{"formula": "ScCa2BiO6", "sg": "R3", "case": "+1.12% shear strain between [0001] and [11-20]", "xc": "GW (G0W0@HSE06)", "calculated lowest direct bandgap [eV]": 4.861}
{"formula": "Ga2AgCuBr8", "sg": "C2", "case": "external pressure of 4.5 GPa", "xc": "MS-PBEl", "calculated lowest direct bandgap [eV]": 2.169}